Simulation summary

Task: estimate the DFT-r2SCAN result for Eu2ZrNb2O10 [C2/c].
Answer: formation energy -3.25 eV per atom

Task: estimate the DFT-r2SCAN result for Na3Ta6W8H15 [I4/mmm].
Answer: formation energy -0.12 eV per atom